Relaxed structures from a DFT study of N on Si's site at the Si core of the 30° Shockley partial in SiC (F-43m)

They can include metastable forms and reference structures, such as a clean host or a free molecule. Learned potentials proposed many of the starting structures, and made any amorphous part.

The defect in the perfect supercell (C288NSi287, charge +1), relaxed in r2SCAN:
576
Lattice="16.0065 -15.0911 0 16.0065 15.0911 0 0 0 12.3218" pbc="T T T"
C 16.006 -13.204 0
Si 17.786 -12.573 0
C 12.449 -10.694 -0.001
C 17.788 -10.686 -0.001
Si 14.228 -10.061 0
Si 19.567 -10.056 0
C 8.892 -8.178 0
C 14.23 -8.175 -0.001
Si 10.671 -7.547 0
Si 16.009 -7.544 -0.001
Si 21.354 -7.54 -0.001
C 10.671 -5.66 0
C 16.011 -5.657 -0.001
Si 7.112 -5.032 0
Si 12.449 -5.03 0
Si 23.165 -5.01 0.006
C 7.112 -3.144 0
C 12.448 -3.143 0
C 17.786 -3.142 -0.001
C 23.118 -3.142 0.002
C 28.457 -3.141 0.001
Si 24.895 -2.563 0.006
Si 3.556 -2.514 0
Si 8.891 -2.516 0
Si 14.226 -2.513 0
Si 19.561 -2.512 0
C 3.555 -0.627 0
C 8.89 -0.628 0
C 14.225 -0.625 0
C 19.562 -0.628 0
C 30.232 -0.629 0
Si 0 0.003 0
Si 5.334 0.001 0
Si 10.669 0 0
Si 16.003 0.003 0
Si 21.338 0.001 0
Si 26.677 -0.013 -0.001
C 5.334 1.889 0
C 10.668 1.889 0
C 16.003 1.89 0
C 21.341 1.885 -0.001
Si 7.112 2.515 0
Si 12.446 2.517 0.001
Si 17.782 2.517 0
Si 28.454 2.511 0
C 7.114 4.405 0
C 12.445 4.408 0
C 17.781 4.404 0
C 23.12 4.396 -0.001
Si 8.89 5.024 0
Si 14.226 5.032 0
Si 19.561 5.031 0
Si 24.899 5.027 -0.001
C 8.89 6.915 0.001
C 14.222 6.921 -0.001
C 19.56 6.917 0
Si 16.004 7.547 0
Si 21.34 7.544 0
C 15.999 9.434 0
C 21.338 9.431 0
Si 17.782 10.062 0.001
C 17.782 11.948 0
Si 14.233 12.581 0
Si 15.118 -12.574 1.54
C 15.119 -10.688 1.54
C 20.453 -10.688 1.54
Si 11.56 -10.062 1.54
Si 16.897 -10.059 1.54
C 11.561 -8.176 1.54
C 16.901 -8.172 1.539
C 22.233 -8.172 1.54
Si 8.002 -7.547 1.54
Si 13.34 -7.545 1.54
Si 18.679 -7.544 1.538
C 8.001 -5.661 1.54
C 13.341 -5.659 1.54
C 18.689 -5.657 1.534
C 24.007 -5.658 1.545
Si 9.781 -5.031 1.54
Si 15.119 -5.028 1.539
Si 20.469 -5.026 1.535
Si 25.759 -5.01 1.51
C 4.443 -3.144 1.54
C 9.78 -3.144 1.54
C 15.117 -3.142 1.54
C 20.455 -3.143 1.538
C 25.787 -3.142 1.545
Si 6.223 -2.516 1.54
Si 11.559 -2.515 1.54
Si 16.894 -2.513 1.54
Si 22.226 -2.511 1.545
Si 27.568 -2.51 1.543
C 0.886 -0.628 1.54
C 6.223 -0.628 1.54
C 11.558 -0.627 1.54
C 16.894 -0.626 1.54
C 22.231 -0.631 1.538
C 27.566 -0.631 1.54
Si 2.667 0.001 1.54
Si 8.001 0 1.54
Si 13.335 0.003 1.541
Si 18.671 0.002 1.54
Si 24.012 -0.016 1.535
Si 29.346 0.002 1.541
C 2.667 1.888 1.54
C 8.001 1.889 1.54
C 13.335 1.892 1.541
C 18.672 1.888 1.54
C 24.014 1.872 1.534
C 29.345 1.886 1.54
Si 4.445 2.516 1.54
Si 9.779 2.516 1.54
Si 15.114 2.519 1.541
Si 20.451 2.516 1.54
Si 25.789 2.51 1.538
C 9.778 4.406 1.539
C 15.112 4.407 1.541
C 20.451 4.401 1.54
C 25.789 4.396 1.539
Si 6.223 5.03 1.541
Si 11.549 5.045 1.53
Si 16.892 5.032 1.541
Si 22.23 5.028 1.54
C 16.889 6.92 1.541
C 22.23 6.914 1.54
C 11.54 6.955 1.518
Si 7.999 7.543 1.543
Si 18.671 7.546 1.541
Si 13.327 7.553 1.532
C 13.296 9.438 1.518
C 18.668 9.433 1.541
Si 15.1 10.066 1.53
Si 20.449 10.06 1.541
C 15.111 11.949 1.539
Si 16.894 12.578 1.54
C 16.006 -13.204 3.08
Si 17.785 -12.575 3.08
C 12.45 -10.69 3.08
C 17.785 -10.688 3.08
Si 14.229 -10.059 3.08
Si 19.563 -10.06 3.08
C 8.893 -8.177 3.08
C 14.231 -8.173 3.08
C 19.565 -8.173 3.08
Si 10.671 -7.546 3.08
Si 16.009 -7.544 3.079
Si 21.34 -7.546 3.081
C 10.671 -5.66 3.08
C 16.012 -5.657 3.078
C 21.345 -5.659 3.08
Si 7.112 -5.032 3.081
Si 12.45 -5.03 3.08
Si 17.791 -5.028 3.078
Si 23.116 -5.027 3.086
C 7.111 -3.145 3.08
C 12.449 -3.142 3.08
C 17.786 -3.142 3.079
C 23.12 -3.143 3.081
C 28.452 -3.141 3.08
Si 3.554 -2.515 3.08
Si 8.891 -2.516 3.08
Si 14.226 -2.512 3.081
Si 19.561 -2.514 3.08
Si 24.895 -2.512 3.086
C 3.554 -0.629 3.08
C 8.89 -0.628 3.08
C 14.225 -0.624 3.081
C 19.564 -0.628 3.08
C 24.9 -0.632 3.08
C 30.233 -0.627 3.08
Si 0 0.002 3.08
Si 5.333 -0.001 3.08
Si 10.668 0.001 3.08
Si 16.004 0.003 3.081
Si 21.34 0.002 3.08
Si 26.678 0.002 3.081
C 5.333 1.887 3.08
C 10.667 1.891 3.08
C 16.003 1.891 3.081
C 21.342 1.885 3.079
C 26.678 1.885 3.08
Si 7.111 2.514 3.08
Si 12.443 2.524 3.078
Si 17.782 2.518 3.081
Si 23.122 2.509 3.078
Si 28.457 2.517 3.08
C 7.112 4.403 3.08
C 12.439 4.42 3.075
C 17.781 4.404 3.081
C 23.122 4.395 3.078
Si 8.888 5.03 3.081
Si 14.221 5.038 3.078
Si 19.561 5.031 3.081
Si 24.9 5.028 3.079
C 8.888 6.919 3.08
C 14.213 6.927 3.076
C 19.559 6.917 3.081
Si 15.997 7.549 3.078
Si 21.34 7.544 3.081
Si 10.66 7.553 3.075
C 10.663 9.438 3.051
C 15.986 9.435 3.075
C 21.337 9.43 3.081
Si 12.439 10.068 3.075
Si 17.774 10.062 3.078
C 17.779 11.948 3.08
Si 14.227 12.58 3.081
Si 15.118 -12.574 4.621
C 15.118 -10.688 4.621
C 20.452 -10.689 4.621
Si 11.561 -10.06 4.621
Si 16.896 -10.059 4.621
C 11.562 -8.174 4.621
C 16.898 -8.173 4.621
C 22.23 -8.174 4.621
Si 8.003 -7.548 4.621
Si 13.341 -7.544 4.621
Si 18.674 -7.545 4.621
Si 24.005 -7.547 4.621
C 8.002 -5.661 4.621
C 13.342 -5.658 4.621
C 18.677 -5.658 4.621
C 24.009 -5.659 4.621
Si 9.781 -5.031 4.621
Si 15.121 -5.028 4.621
Si 20.451 -5.029 4.621
Si 25.779 -5.023 4.62
C 4.442 -3.145 4.621
C 9.78 -3.144 4.621
C 15.118 -3.142 4.621
C 20.453 -3.143 4.621
C 25.788 -3.143 4.621
Si 6.222 -2.516 4.621
Si 11.559 -2.514 4.621
Si 16.895 -2.513 4.621
Si 22.227 -2.512 4.621
Si 27.566 -2.51 4.621
C 0.887 -0.628 4.621
C 6.222 -0.629 4.621
C 11.558 -0.626 4.621
C 16.895 -0.627 4.621
C 22.231 -0.629 4.621
C 27.566 -0.628 4.621
Si 2.666 0.001 4.621
Si 8.001 -0.001 4.621
Si 13.335 0.006 4.621
Si 18.673 0.002 4.621
Si 24.008 0.001 4.621
Si 29.346 0.003 4.621
C 2.666 1.887 4.621
C 8.001 1.888 4.621
C 13.332 1.898 4.621
C 18.673 1.888 4.621
C 24.011 1.883 4.621
C 29.345 1.887 4.621
Si 4.444 2.515 4.621
Si 9.778 2.516 4.621
Si 15.112 2.521 4.621
Si 20.452 2.516 4.621
Si 25.789 2.515 4.621
C 9.777 4.406 4.621
C 15.108 4.41 4.621
C 20.451 4.401 4.621
C 25.789 4.4 4.621
Si 6.222 5.029 4.621
Si 11.551 5.04 4.621
Si 16.89 5.034 4.621
Si 22.232 5.026 4.621
C 11.548 6.93 4.621
C 16.885 6.922 4.621
C 22.23 6.913 4.621
Si 18.667 7.547 4.621
Si 13.329 7.552 4.621
C 13.322 9.439 4.621
C 18.661 9.433 4.621
Si 15.105 10.065 4.621
Si 20.446 10.06 4.621
C 15.112 11.95 4.621
Si 16.893 12.578 4.621
C 16.006 -13.204 6.161
Si 17.785 -12.575 6.161
C 12.45 -10.69 6.161
C 17.785 -10.688 6.161
Si 14.229 -10.059 6.161
Si 19.563 -10.06 6.161
C 8.893 -8.177 6.161
C 14.231 -8.173 6.161
C 19.565 -8.173 6.161
Si 10.671 -7.546 6.161
Si 16.009 -7.544 6.162
Si 21.34 -7.546 6.16
C 10.671 -5.66 6.161
C 16.012 -5.657 6.163
C 21.345 -5.659 6.161
Si 7.112 -5.032 6.16
Si 12.45 -5.03 6.161
Si 17.791 -5.028 6.163
Si 23.116 -5.027 6.155
C 7.111 -3.145 6.161
C 12.449 -3.142 6.161
C 17.786 -3.143 6.162
C 23.12 -3.143 6.16
C 28.452 -3.141 6.162
Si 3.554 -2.515 6.161
Si 8.891 -2.516 6.161
Si 14.226 -2.512 6.16
Si 19.561 -2.514 6.161
Si 24.895 -2.512 6.155
C 3.554 -0.629 6.161
C 8.89 -0.628 6.161
C 14.225 -0.624 6.16
C 19.564 -0.628 6.161
C 24.9 -0.632 6.161
C 30.233 -0.627 6.161
Si 0 0.002 6.161
Si 5.333 -0.001 6.161
Si 10.668 0.001 6.161
Si 16.004 0.003 6.16
Si 21.34 0.002 6.161
Si 26.678 0.002 6.16
C 5.333 1.887 6.161
C 10.667 1.891 6.161
C 16.003 1.891 6.16
C 21.342 1.885 6.162
C 26.678 1.885 6.161
Si 7.111 2.514 6.161
Si 12.443 2.524 6.163
Si 17.782 2.518 6.16
Si 23.122 2.509 6.163
Si 28.457 2.517 6.161
C 7.112 4.403 6.161
C 12.439 4.42 6.166
C 17.781 4.404 6.16
C 23.122 4.395 6.163
Si 8.888 5.03 6.16
Si 14.221 5.038 6.163
Si 19.561 5.031 6.16
Si 24.9 5.028 6.162
C 8.888 6.919 6.162
C 14.213 6.927 6.165
C 19.559 6.917 6.16
Si 15.997 7.549 6.163
Si 21.34 7.543 6.16
Si 10.66 7.553 6.167
C 10.662 9.438 6.19
C 15.986 9.435 6.166
C 21.337 9.43 6.16
Si 12.439 10.068 6.167
Si 17.774 10.062 6.163
C 17.779 11.948 6.161
Si 14.227 12.58 6.16
Si 15.118 -12.574 7.701
C 15.119 -10.688 7.701
C 20.453 -10.688 7.701
Si 11.56 -10.062 7.702
Si 16.897 -10.059 7.701
C 11.561 -8.176 7.702
C 16.901 -8.172 7.702
C 22.233 -8.172 7.701
Si 8.002 -7.547 7.701
Si 13.34 -7.545 7.701
Si 18.679 -7.544 7.703
C 8.001 -5.661 7.701
C 13.341 -5.659 7.701
C 18.689 -5.657 7.708
C 24.007 -5.658 7.697
Si 9.781 -5.031 7.701
Si 15.119 -5.028 7.702
Si 20.469 -5.026 7.706
Si 25.759 -5.01 7.731
C 4.443 -3.144 7.701
C 9.78 -3.144 7.701
C 15.117 -3.142 7.701
C 20.455 -3.143 7.703
C 25.787 -3.142 7.697
Si 6.223 -2.516 7.701
Si 11.559 -2.515 7.701
Si 16.894 -2.513 7.701
Si 22.226 -2.511 7.696
Si 27.568 -2.51 7.698
C 0.886 -0.628 7.701
C 6.223 -0.628 7.701
C 11.558 -0.627 7.701
C 16.894 -0.626 7.701
C 22.231 -0.631 7.703
C 27.566 -0.631 7.701
Si 2.667 0.001 7.701
Si 8.001 0 7.701
Si 13.335 0.003 7.7
Si 18.671 0.002 7.701
Si 24.012 -0.016 7.706
Si 29.346 0.002 7.7
C 2.667 1.888 7.701
C 8.001 1.889 7.701
C 13.335 1.892 7.7
C 18.672 1.888 7.701
C 24.014 1.872 7.708
C 29.345 1.886 7.701
Si 4.445 2.516 7.701
Si 9.779 2.516 7.701
Si 15.114 2.519 7.7
Si 20.451 2.516 7.701
Si 25.789 2.51 7.703
C 9.778 4.406 7.702
C 15.112 4.407 7.7
C 20.451 4.401 7.701
C 25.789 4.396 7.702
Si 6.223 5.03 7.7
Si 11.549 5.044 7.711
Si 16.892 5.032 7.7
Si 22.23 5.028 7.702
C 16.889 6.92 7.7
C 22.23 6.914 7.701
C 11.54 6.954 7.723
Si 7.999 7.544 7.698
Si 18.671 7.546 7.7
Si 13.327 7.553 7.71
C 13.297 9.438 7.723
C 18.668 9.433 7.7
Si 15.101 10.066 7.711
Si 20.449 10.06 7.7
C 15.111 11.949 7.702
Si 16.895 12.578 7.701
C 16.006 -13.204 9.242
Si 17.786 -12.573 9.241
C 12.449 -10.694 9.242
C 17.788 -10.686 9.242
Si 14.228 -10.061 9.241
Si 19.567 -10.056 9.241
C 8.892 -8.178 9.242
C 14.23 -8.175 9.242
C 19.575 -8.168 9.243
Si 10.671 -7.547 9.241
Si 16.009 -7.544 9.242
Si 21.354 -7.54 9.242
C 10.671 -5.66 9.241
C 16.011 -5.657 9.242
Si 7.112 -5.032 9.241
Si 12.449 -5.03 9.241
Si 17.79 -5.028 9.243
Si 23.164 -5.01 9.236
C 7.112 -3.144 9.241
C 12.448 -3.143 9.241
C 17.786 -3.142 9.242
C 23.118 -3.142 9.239
C 28.457 -3.141 9.24
Si 24.895 -2.563 9.236
Si 3.556 -2.514 9.241
Si 8.891 -2.516 9.241
Si 14.226 -2.513 9.241
Si 19.561 -2.512 9.241
C 3.555 -0.627 9.241
C 8.89 -0.628 9.241
C 14.225 -0.625 9.241
C 19.562 -0.628 9.241
C 30.232 -0.629 9.241
Si 0 0.003 9.242
Si 5.334 0.001 9.241
Si 10.669 0 9.241
Si 16.003 0.003 9.241
Si 21.338 0.001 9.241
Si 26.677 -0.013 9.242
C 5.334 1.889 9.241
C 10.668 1.889 9.241
C 16.003 1.89 9.241
C 21.341 1.885 9.242
C 26.676 1.873 9.243
Si 7.112 2.515 9.242
Si 12.446 2.517 9.241
Si 17.782 2.517 9.241
Si 23.12 2.509 9.243
Si 28.454 2.511 9.241
C 7.114 4.405 9.241
C 12.445 4.408 9.242
C 17.781 4.404 9.241
C 23.12 4.396 9.242
Si 8.89 5.024 9.241
Si 14.226 5.032 9.241
Si 19.561 5.031 9.241
Si 24.899 5.027 9.242
C 8.89 6.915 9.24
C 14.222 6.921 9.242
C 19.56 6.917 9.241
Si 16.004 7.547 9.241
Si 21.34 7.544 9.241
C 15.999 9.434 9.242
C 21.338 9.431 9.241
Si 17.782 10.062 9.241
C 17.782 11.948 9.241
Si 14.233 12.581 9.241
C 21.383 -5.655 9.259
C 24.909 -0.669 9.259
Si 10.644 7.557 9.282
Si 12.43 10.082 9.282
C 10.575 9.5 9.402
Si 15.114 -12.58 10.781
C 15.116 -10.692 10.781
C 20.462 -10.676 10.781
Si 11.56 -10.063 10.781
Si 16.897 -10.06 10.781
C 11.561 -8.177 10.781
C 16.901 -8.172 10.781
C 22.261 -8.14 10.781
Si 8.002 -7.548 10.781
Si 13.339 -7.546 10.781
Si 18.68 -7.543 10.781
C 8.001 -5.661 10.781
C 13.34 -5.659 10.781
C 18.687 -5.656 10.781
C 24.199 -5.59 10.782
Si 9.781 -5.031 10.781
Si 15.118 -5.029 10.781
Si 20.465 -5.025 10.781
N 25.785 -5.028 10.782
C 25.787 -3.345 10.782
C 4.443 -3.144 10.781
C 9.78 -3.144 10.781
C 15.117 -3.142 10.781
C 20.455 -3.142 10.781
Si 27.572 -2.562 10.782
Si 6.223 -2.516 10.781
Si 11.558 -2.515 10.781
Si 16.894 -2.512 10.781
Si 22.226 -2.511 10.781
C 27.545 -0.668 10.781
C 0.888 -0.626 10.781
C 6.223 -0.628 10.781
C 11.558 -0.627 10.781
C 16.893 -0.626 10.781
C 22.23 -0.632 10.781
Si 2.669 0.003 10.781
Si 8.001 -0.001 10.781
Si 13.336 0.002 10.781
Si 18.671 0.003 10.781
Si 24.009 -0.014 10.781
Si 29.339 -0.015 10.781
C 2.67 1.892 10.781
C 8.001 1.888 10.781
C 13.335 1.891 10.781
C 18.672 1.888 10.781
C 24.011 1.873 10.781
C 29.338 1.873 10.781
Si 4.449 2.521 10.781
Si 9.779 2.513 10.781
Si 15.114 2.517 10.781
Si 20.45 2.516 10.781
Si 25.788 2.509 10.781
C 9.779 4.403 10.781
C 15.113 4.405 10.781
C 20.45 4.401 10.781
C 25.788 4.395 10.781
Si 6.237 5.042 10.781
Si 11.558 5.025 10.781
Si 16.893 5.032 10.781
Si 22.23 5.028 10.781
C 11.558 6.916 10.782
C 16.891 6.919 10.781
C 22.229 6.914 10.781
Si 13.339 7.545 10.781
Si 18.672 7.546 10.781
Si 8.05 7.557 10.782
C 13.339 9.434 10.782
C 18.669 9.433 10.781
Si 15.122 10.065 10.781
Si 20.45 10.06 10.781
C 15.116 11.95 10.781
Si 16.898 12.579 10.781
C 10.575 9.5 12.161
C 19.575 -8.168 12.32
C 21.383 -5.655 12.304
Si 17.79 -5.028 12.32
C 24.909 -0.669 12.304
C 26.676 1.873 12.32
Si 23.12 2.509 12.32
Si 10.644 7.558 12.281
Si 12.429 10.082 12.281
